Computed values

| compound | case | functional | remark | result |
|---|---|---|---|---|
| dissociation of adsorbed SiH(CH3)2 into adsorbed Si(CH3)2 and H on Mo(110) | - | harmonic transition-state theory on RPBE//rev-vdW-DF2 | - | log10 of the rate constant of the forward reaction in s⁻¹ at 200 °C 12.3; log10 of the rate constant of the forward reaction in s⁻¹ at 300 °C 12.6; log10 of the rate constant of the forward reaction in s⁻¹ at 400 °C 12.7; log10(k_rev/s⁻¹) at 300 °C, per site at unit coverages 10.8 |
| CHNH* → HCN* + H* on the Si/Ti-terminated C54-TiSi2(131) surface (lattice parameters a < b < c) | - | harmonic transition-state theory on RPBE//rev-vdW-DF2 | - | log10 of the rate constant of the forward reaction in s⁻¹ at 200 °C 3.7; log10 of the rate constant of the forward reaction in s⁻¹ at 300 °C 5.4; log10 of the rate constant of the forward reaction in s⁻¹ at 400 °C 6.5 |
| reaction Ru(EtCp)2* → Ru(cyclo[C(CHCH3)CHCHCHCH])(EtCp)* + H* on Ru(0001) precovered with 5.0 H per nm² | 1.59 nm² cell | harmonic transition-state theory on optB88-vdW//rev-vdW-DF2 | the same calculation in rev-vdW-DF2 missed its lab check on clean surfaces' barriers; the search may have missed a lower arrangement of the layer; may be too fast, as any rise to the separated fragments isn't counted | log10 of the rate constant of the forward reaction in s⁻¹ at 200 °C 7.6; log10 of the rate constant of the forward reaction in s⁻¹ at 300 °C 8.5; log10 of the rate constant of the forward reaction in s⁻¹ at 400 °C 9.2 |
| decomposition of adsorbed CHCHCHCHCCHC to adsorbed CHCHCCHC and adsorbed C2H2 on the Rh(111) surface | - | harmonic transition-state theory on optB88-vdW//rev-vdW-DF2 | the same calculation in rev-vdW-DF2 missed its lab check on barriers | log10 of the rate constant of the forward reaction in s⁻¹ at 200 °C 0.6; log10 of the rate constant of the forward reaction in s⁻¹ at 300 °C 2.8; log10 of the rate constant of the forward reaction in s⁻¹ at 400 °C 4.3; log10(k_rev/s⁻¹) at 300 °C, per site at unit coverages 4.4 |
| *CH3CH2CHC → *CH3CHCHC + *H on CoSi2(111) (Si-terminated) | - | harmonic transition-state theory on r²SCAN+rVV10//rev-vdW-DF2 | the same calculation in rev-vdW-DF2 missed its lab check on barriers | log10 of the rate constant of the forward reaction in s⁻¹ at 200 °C 3.9; log10 of the rate constant of the forward reaction in s⁻¹ at 300 °C 5.4; log10 of the rate constant of the forward reaction in s⁻¹ at 400 °C 6.5; log10(k_rev/s⁻¹) at 300 °C, per site at unit coverages 4.3 |
| Mo(NH3)(CO)3* decomposition to Mo(NH2)(CO)3* + H* over Mo/N-terminated β-Mo2N(001) | - | harmonic transition-state theory on rev-vdW-DF2 | this method missed its lab check on barriers | log10 of the rate constant of the forward reaction in s⁻¹ at 200 °C 0.7; log10 of the rate constant of the forward reaction in s⁻¹ at 300 °C 2.9; log10 of the rate constant of the forward reaction in s⁻¹ at 400 °C 4.5; log10(k_rev/s⁻¹) at 300 °C, per site at unit coverages -1.0 |
| the reaction SiCl3F* → SiCl2F* + Cl* on Si-terminated hexagonal MoSi2(10-11) | - | harmonic transition-state theory on optB88-vdW//rev-vdW-DF2 | the same calculation in rev-vdW-DF2 missed its lab check on barriers | log10 of the rate constant of the forward reaction in s⁻¹ at 200 °C 3.1; log10 of the rate constant of the forward reaction in s⁻¹ at 300 °C 4.7; log10 of the rate constant of the forward reaction in s⁻¹ at 400 °C 5.8; log10(k_rev/s⁻¹) at 300 °C, per site at unit coverages -1.6; log10 of the reactive sticking coefficient at 300 °C -7.3 |
| CH3C(C)C(CH)CH3_ads → CH3C(C)CCH3_ads + CH_ads step on the Ru/Si-terminated surface of CsCl-type RuSi(110) | - | harmonic transition-state theory on r²SCAN+rVV10//rev-vdW-DF2 | the same calculation in rev-vdW-DF2 missed its lab check on barriers | log10 of the rate constant of the forward reaction in s⁻¹ at 200 °C -2.0; log10 of the rate constant of the forward reaction in s⁻¹ at 300 °C 0.8; log10 of the rate constant of the forward reaction in s⁻¹ at 400 °C 2.7; log10(k_rev/s⁻¹) at 300 °C, per site at unit coverages 4.5 |
| reaction IrCl* → Ir* + Cl* on Ir(111) precovered with 7.8 CO per nm² | 1.03 nm² cell | harmonic transition-state theory on RPBE//rev-vdW-DF2 | the layer rearranges into a higher form than its reference, and a lower one may exist | log10 of the rate constant of the forward reaction in s⁻¹ at 200 °C -7.7; log10 of the rate constant of the forward reaction in s⁻¹ at 300 °C -4.2; log10 of the rate constant of the forward reaction in s⁻¹ at 400 °C -1.8; log10(k_rev/s⁻¹) at 300 °C, per site at unit coverages 6.4 |
| elementary step SiH2Cl2* → SiH2Cl* + Cl* at the Co/Si-terminated (100) surface of CoSi | - | harmonic transition-state theory on r²SCAN+rVV10//rev-vdW-DF2 | the same calculation in rev-vdW-DF2 missed its lab check on barriers; it probably has a faster way to split; the slab's lower magnetic state isn't used | log10 of the rate constant of the forward reaction in s⁻¹ at 200 °C 8.1; log10 of the rate constant of the forward reaction in s⁻¹ at 300 °C 9.0; log10 of the rate constant of the forward reaction in s⁻¹ at 400 °C 9.6; log10(k_rev/s⁻¹) at 300 °C, per site at unit coverages 6.6; log10 of the reactive sticking coefficient at 300 °C 0.0 |
| CH3_ad → CH2_ad + H_ad on IrSi (011) (Si-terminated, axes b < a < c) | - | harmonic transition-state theory on RPBE//rev-vdW-DF2 | - | log10 of the rate constant of the forward reaction in s⁻¹ at 200 °C -0.3; log10 of the rate constant of the forward reaction in s⁻¹ at 300 °C 1.9; log10 of the rate constant of the forward reaction in s⁻¹ at 400 °C 3.5; log10(k_rev/s⁻¹) at 300 °C, per site at unit coverages 9.6 |
| hydrogen transfer from adsorbed Ta(NH)I4 to the N-terminated ε-TaN(10-11) surface to form adsorbed TaNI4 | - | harmonic transition-state theory on RPBE//rev-vdW-DF2 | only an estimate, as no saddle converged; further bonds break past the saddle | log10 of the rate constant of the forward reaction in s⁻¹ at 200 °C 6.7; log10 of the rate constant of the forward reaction in s⁻¹ at 300 °C 7.8; log10 of the rate constant of the forward reaction in s⁻¹ at 400 °C 8.7; log10(k_rev/s⁻¹) at 300 °C, per site at unit coverages -0.7 |
| surface reaction SiH3OCH(CH2N(CH3)2)(CH3)(ads) → SiH2OCH(CH2N(CH3)2)(CH3)(ads) + H(ads) on δ-Ni2Si(100) (Ni termination, b < a < c setting) | - | harmonic transition-state theory on rev-vdW-DF2 | this method missed its lab check on barriers; it probably has a faster way to split | log10 of the rate constant of the forward reaction in s⁻¹ at 200 °C 13.0; log10 of the rate constant of the forward reaction in s⁻¹ at 300 °C 13.1; log10 of the rate constant of the forward reaction in s⁻¹ at 400 °C 13.1; log10(k_rev/s⁻¹) at 300 °C, per site at unit coverages 12.2; log10 of the reactive sticking coefficient at 300 °C 0.0 |
| AlH3 + CuI → AlH3I + Cu reaction with all species adsorbed on Al-terminated θ-CuAl2(001) | - | harmonic transition-state theory on rev-vdW-DF2 | this method missed its lab check on barriers | log10 of the forward rate constant in site⁻¹ s⁻¹ at 200 °C and unit coverages 6.4; log10 of the forward rate constant in site⁻¹ s⁻¹ at 300 °C and unit coverages 7.6; log10 of the forward rate constant in site⁻¹ s⁻¹ at 400 °C and unit coverages 8.4 |
| dissociation of adsorbed Al(CH3CH(CH2)CH3)Cl into adsorbed AlCl and CH3CH(CH2)CH3 on Al-terminated RuAl(100) | - | harmonic transition-state theory on rev-vdW-DF2 | this method missed its lab check on barriers | log10 of the rate constant of the forward reaction in s⁻¹ at 200 °C 5.0; log10 of the rate constant of the forward reaction in s⁻¹ at 300 °C 6.4; log10 of the rate constant of the forward reaction in s⁻¹ at 400 °C 7.4; log10(k_rev/s⁻¹) at 300 °C, per site at unit coverages 8.1 |
| step in which adsorbed WHCl4 and adsorbed H react to give adsorbed WCl4 and adsorbed H2 on W(110) | - | harmonic transition-state theory on rev-vdW-DF2 | this method missed its lab check on barriers; only an estimate, as no saddle converged | log10 of the forward rate constant in site⁻¹ s⁻¹ at 200 °C and unit coverages 0.4; log10 of the forward rate constant in site⁻¹ s⁻¹ at 300 °C and unit coverages 2.9; log10 of the forward rate constant in site⁻¹ s⁻¹ at 400 °C and unit coverages 4.6; log10(k_rev/s⁻¹) at 300 °C, per site at unit coverages 8.5 |
| reaction TaCp(CO)4* → Ta(CO)4* + (Cp)* on Al-terminated Al3Ta(110) | - | harmonic transition-state theory on r²SCAN+rVV10//rev-vdW-DF2 | the same calculation in rev-vdW-DF2 missed its lab check on barriers | log10 of the rate constant of the forward reaction in s⁻¹ at 200 °C 4.3; log10 of the rate constant of the forward reaction in s⁻¹ at 300 °C 5.9; log10 of the rate constant of the forward reaction in s⁻¹ at 400 °C 7.1; log10(k_rev/s⁻¹) at 300 °C, per site at unit coverages -4.4; log10 of the reactive sticking coefficient at 300 °C -4.6 |
| decomposition of adsorbed SiH2(CH3)2 to adsorbed SiH2CH3 and adsorbed CH3 on the Cu(111) surface | - | harmonic transition-state theory on RPBE//rev-vdW-DF2 | only an estimate, as no saddle converged; the reactant is unbound in this method, so this means little | log10 of the rate constant of the forward reaction in s⁻¹ at 200 °C 0.8; log10 of the rate constant of the forward reaction in s⁻¹ at 300 °C 2.9; log10 of the rate constant of the forward reaction in s⁻¹ at 400 °C 4.3 |
| CH3OH* -> CH2OH* + H* on RhSi(011) with the MnP structure, Si-terminated, in the b < a < c setting | - | harmonic transition-state theory on rev-vdW-DF2 | this method missed its lab check on barriers | log10 of the rate constant of the forward reaction in s⁻¹ at 200 °C -1.4; log10 of the rate constant of the forward reaction in s⁻¹ at 300 °C 0.9; log10 of the rate constant of the forward reaction in s⁻¹ at 400 °C 2.6; log10(k_rev/s⁻¹) at 300 °C, per site at unit coverages 2.8; log10 of the reactive sticking coefficient at 300 °C -7.9 |
| *SiF2I → *SiF2 + *I on NbSi2(10-12) (Si-terminated) | - | harmonic transition-state theory on r²SCAN+rVV10//rev-vdW-DF2 | the same calculation in rev-vdW-DF2 missed its lab check on barriers | log10 of the rate constant of the forward reaction in s⁻¹ at 200 °C 11.4; log10 of the rate constant of the forward reaction in s⁻¹ at 300 °C 11.7; log10 of the rate constant of the forward reaction in s⁻¹ at 400 °C 11.8; log10(k_rev/s⁻¹) at 300 °C, per site at unit coverages 7.6 |
| elementary step Al(C2H5)3* → Al(C2H5)2* + C2H5* over the Al/Sc termination of Al3Sc(111) after deposition of 16.4 Al atoms per nm² | 1.16 nm² cell | harmonic transition-state theory on RPBE//rev-vdW-DF2 | the surface itself rearranges; an adsorbed state may be short-lived; may be too fast, as any rise to the separated fragments isn't counted | log10 of the rate constant of the forward reaction in s⁻¹ at 200 °C 10.0; log10 of the rate constant of the forward reaction in s⁻¹ at 300 °C 10.5; log10 of the rate constant of the forward reaction in s⁻¹ at 400 °C 10.8 |
| bond scission in CH2N* yielding CH2* + N* on Si-terminated HfSi(210) (axes chosen so that b < c < a) | - | harmonic transition-state theory on optB88-vdW//rev-vdW-DF2 | the same calculation in rev-vdW-DF2 missed its lab check on barriers | log10 of the rate constant of the forward reaction in s⁻¹ at 200 °C -3.3; log10 of the rate constant of the forward reaction in s⁻¹ at 300 °C -0.3; log10 of the rate constant of the forward reaction in s⁻¹ at 400 °C 1.7; log10(k_rev/s⁻¹) at 300 °C, per site at unit coverages -5.5 |
| the reaction CH2N* → HCN* + H* on N/Ti-terminated TiN(100) | - | harmonic transition-state theory on r²SCAN+rVV10//rev-vdW-DF2 | the same calculation in rev-vdW-DF2 missed its lab check on barriers | log10 of the rate constant of the forward reaction in s⁻¹ at 200 °C 4.1; log10 of the rate constant of the forward reaction in s⁻¹ at 300 °C 5.7; log10 of the rate constant of the forward reaction in s⁻¹ at 400 °C 6.7; log10(k_rev/s⁻¹) at 300 °C, per site at unit coverages 12.6 |
| elementary step CH2N* → HCN* + H* at the Hf/N-terminated (100) surface of HfN | - | harmonic transition-state theory on optB88-vdW//rev-vdW-DF2 | the same calculation in rev-vdW-DF2 missed its lab check on barriers; the program warned about an electronic state | log10 of the rate constant of the forward reaction in s⁻¹ at 200 °C 6.9; log10 of the rate constant of the forward reaction in s⁻¹ at 300 °C 7.6; log10 of the rate constant of the forward reaction in s⁻¹ at 400 °C 8.2; log10(k_rev/s⁻¹) at 300 °C, per site at unit coverages 5.9 |
| *SiFI2 → *SiI2 + *F on TaSi2(10-12) (Si-terminated) | - | harmonic transition-state theory on r²SCAN+rVV10//rev-vdW-DF2 | the same calculation in rev-vdW-DF2 missed its lab check on barriers | log10 of the rate constant of the forward reaction in s⁻¹ at 200 °C 6.2; log10 of the rate constant of the forward reaction in s⁻¹ at 300 °C 7.3; log10 of the rate constant of the forward reaction in s⁻¹ at 400 °C 8.1; log10(k_rev/s⁻¹) at 300 °C, per site at unit coverages 9.5 |
| the reaction CHNH2* → CNH2* + H* on Al/Ir-terminated IrAl(110) | - | harmonic transition-state theory on optB88-vdW//rev-vdW-DF2 | the same calculation in rev-vdW-DF2 missed its lab check on barriers | log10 of the rate constant of the forward reaction in s⁻¹ at 200 °C 3.1; log10 of the rate constant of the forward reaction in s⁻¹ at 300 °C 4.8; log10 of the rate constant of the forward reaction in s⁻¹ at 400 °C 6.0; log10(k_rev/s⁻¹) at 300 °C, per site at unit coverages 1.4 |